Computed values

* rhombohedral Al6GaSb7 (space group R3m), neutral Vac_Sb defect (site 2 of 7), supercell of 42 atoms: LDA (remark: doubtful) net spin magnetisation per cell 0.107 Bohr magnetons, maximum spin magnetic moment on a single atom 0.034 Bohr magnetons
* FeSi-type CoSi, Cd_Si defect, 1 out of 16: r²SCAN (remark: doubtful: the moment doesn't fit the electron count, so bands are partly filled on this k-mesh) net spin magnetisation per cell 2.961 Bohr magnetons, maximum spin magnetic moment on a single atom 0.638 Bohr magnetons
* CsLaPbF6 (space group P3), neutral La interstitial, 27-atom cell: GAM (remark: doubtful) net spin magnetisation per cell 0.334 Bohr magnetons, maximum spin magnetic moment on a single atom 0.166 Bohr magnetons
* TaSnS4 (space group P21/m), V substituting for Ta, 1 in 4: HISS net spin magnetisation per cell 2 Bohr magnetons, maximum spin magnetic moment on a single atom 2.295 Bohr magnetons
* monoclinic Al4O11Y4 (space group Pm), neutral Vac_Al defect (5-fold site), supercell of 38 atoms: r²SCAN+D3(BJ) net spin magnetisation per cell 1 Bohr magnetons, maximum spin magnetic moment on a single atom 0.037 Bohr magnetons
* hexagonal Li3N (space group P6/mmm), S_N defect, 1 out of 8: LAK (remark: doubtful: the moment doesn't fit the electron count, so bands are partly filled on this k-mesh) net spin magnetisation per cell 0.703 Bohr magnetons, maximum spin magnetic moment on a single atom 0.032 Bohr magnetons
* HgZnC4N4S4 (space group P1), As substituting for S, 1 in 8: r²SCAN net spin magnetisation per cell 1 Bohr magnetons, maximum spin magnetic moment on a single atom 0.230 Bohr magnetons
* MgCd6ZnSe8 (space group P-42m), Sb substituting for Se (next to 3 Cd and 1 Mg), 1 in 16: LDA (remark: doubtful) net spin magnetisation per cell 0.327 Bohr magnetons, maximum spin magnetic moment on a single atom 0.181 Bohr magnetons
* tetragonal Ir2MnMo (space group P4/mmm), neutral N_i defect, supercell of 32 atoms: PBEsol (remark: doubtful) net spin magnetisation per cell 7.876 Bohr magnetons
* tetragonal Ni2PdSc (space group P4/mmm), Cu_Pd defect, 1 out of 8: r²SCAN (remark: doubtful) net spin magnetisation per cell 3.877 Bohr magnetons
* monoclinic Li8O16Se3Te (space group P2), neutral Vac_Li defect (site 5 of 5), supercell of 28 atoms: mBJ net spin magnetisation per cell 1 Bohr magnetons
* trigonal Cd5MgS2Te4 (space group P3m1), P_Te defect (site 3 of 4), 1 out of 12: r²SCAN (remark: doubtful) net spin magnetisation per cell 0.145 Bohr magnetons, maximum spin magnetic moment on a single atom 0.058 Bohr magnetons
* rhombohedral CoIr2Pt (space group R3m), neutral Vac_Co defect, supercell of 36 atoms: PBEsol (remark: doubtful) net spin magnetisation per cell 12.53 Bohr magnetons
* tetragonal Ga2Te5 (space group I4/m), Mo_Te defect (4-fold site), 1 out of 20: PBEsol+SOC net spin magnetisation per cell 3.994 Bohr magnetons, maximum spin magnetic moment on a single atom 3.061 Bohr magnetons, largest orbital moment magnitude on any atom 0.003 Bohr magnetons
* trigonal CsF6KSe (space group P312), neutral Li_i defect, supercell of 27 atoms: MGGAC net spin magnetisation per cell 0.999 Bohr magnetons, maximum spin magnetic moment on a single atom 0.196 Bohr magnetons
* triclinic HKSn (space group P-1), In_Sn defect, 1 out of 12: PBEsol (remark: doubtful) net spin magnetisation per cell 0.500 Bohr magnetons, maximum spin magnetic moment on a single atom 0.010 Bohr magnetons
* CuSiO3 (space group Pmma), Sc substituting for Cu, 25% Sc: rVV10 (remark: not the ground state; doubtful: the moment doesn't fit the electron count, so bands are partly filled on this k-mesh) net spin magnetisation per cell 1.133 Bohr magnetons, maximum spin magnetic moment on a single atom 0.601 Bohr magnetons
* monoclinic FeNbO6Sr2 (space group P21/c), neutral Vac_O defect (site 3 of 3), supercell of 40 atoms: r²SCAN+rVV10 (remark: not the ground state) net spin magnetisation per cell 18 Bohr magnetons, maximum spin magnetic moment on a single atom 3.954 Bohr magnetons
* alpha-Al2O3 (space group R-3c), Au_Al defect, 1 out of 16: TASK net spin magnetisation per cell 2 Bohr magnetons, maximum spin magnetic moment on a single atom 0.917 Bohr magnetons
* fergusonite LuNbO4, As_O defect (4-fold site), 1 out of 16: SCAN+rVV10 net spin magnetisation per cell 1 Bohr magnetons, maximum spin magnetic moment on a single atom 0.321 Bohr magnetons
* TiGe3O8 (space group P2/m), neutral Ge vacancy (site 1 of 2), 48-atom cell: r²SCAN (remark: doubtful: the moment doesn't fit the electron count, so bands are partly filled on this k-mesh) net spin magnetisation per cell 2.334 Bohr magnetons, maximum spin magnetic moment on a single atom 0.746 Bohr magnetons
* β-HgS (space group F-43m), Mn_Hg defect, 1 out of 16: vdW-DF-cx net spin magnetisation per cell 4.926 Bohr magnetons, maximum spin magnetic moment on a single atom 4.432 Bohr magnetons
* monoclinic I (space group P2/c), neutral H_i defect, supercell of 32 atoms: DD-RSH-CAM net spin magnetisation per cell 1 Bohr magnetons, maximum spin magnetic moment on a single atom 0.279 Bohr magnetons
* TiMnRhSn (space group F-43m), neutral Ti vacancy, 32-atom cell: r²SCAN (remark: doubtful: the moment doesn't fit the electron count, so bands are partly filled on this k-mesh) net spin magnetisation per cell 21.26 Bohr magnetons, maximum spin magnetic moment on a single atom 3.416 Bohr magnetons
* monoclinic MnO4Pd (space group P21/c), Cu_Pd defect, 1 out of 6: PBEsol (remark: doubtful: it relaxed to a cell whose proportions differ from the given one's by over 8%) net spin magnetisation per cell 1.595 Bohr magnetons, maximum spin magnetic moment on a single atom 2.205 Bohr magnetons
* O1-NiO2 (space group P-3m1), In_Ni defect, 1 out of 9: LDA (remark: doubtful) net spin magnetisation per cell 0.000 Bohr magnetons, maximum spin magnetic moment on a single atom 0.000 Bohr magnetons
* tetragonal ordered Rb0.5Li0.5Cl (space group P4/nmm), neutral Vac_Rb defect, supercell of 32 atoms: r²SCAN+rVV10 (remark: doubtful: the moment doesn't fit the electron count, so bands are partly filled on this k-mesh) net spin magnetisation per cell 0.557 Bohr magnetons, maximum spin magnetic moment on a single atom 0.047 Bohr magnetons
* CoCN2 (space group P63/mmc), neutral N vacancy, 32-atom cell: HSEsol net spin magnetisation per cell 11.08 Bohr magnetons, maximum spin magnetic moment on a single atom 2.168 Bohr magnetons
* trigonal MoSeTe (space group P-3m1), neutral Vac_Se defect (site 2 of 2), supercell of 36 atoms: TASK (remark: doubtful) net spin magnetisation per cell 0.125 Bohr magnetons, maximum spin magnetic moment on a single atom 0.032 Bohr magnetons
* RhTeBr (space group P3m1), Mn substituting for Rh, 1 in 9: BEEF-vdW net spin magnetisation per cell 4 Bohr magnetons, maximum spin magnetic moment on a single atom 3.995 Bohr magnetons
* tetragonal WO3 (space group P4/ncc), Au substituting for W, 1 in 8: DD-RSH-CAM net spin magnetisation per cell 1 Bohr magnetons, maximum spin magnetic moment on a single atom 0.885 Bohr magnetons
* monoclinic CrNa2O4Sc (space group P2/m), Sn_Cr defect, 1 out of 4: LDA net spin magnetisation per cell 8.002 Bohr magnetons, maximum spin magnetic moment on a single atom 2.762 Bohr magnetons